First-principles data

formula  space group  theory  remark  net moment [μB per atom]
cesium calcium scandium bromide Cs₂CaScBr₆  P6̄m2  r2SCAN+rVV10  -  0.0
ThMn2H6  Imm2  r2SCAN meta-GGA  -  0.0
potassium iron oxide K₃FeO₃  C2/m  DFT (PBE)  -  0.0
Tm3AlS6  R3  r2SCAN meta-GGA  4f moments left out  0.0
FeMnTeO₆  P4₂nm  r2SCAN+U  -  0.1
TaSI₃  P2/c  r2SCAN+rVV10  -  0.0
potassium selenide K₂Se₃  Cmc2₁  HSEsol  -  0.0
iron vanadium oxide FeVO₄  Imma  r2SCAN+U  -  0.0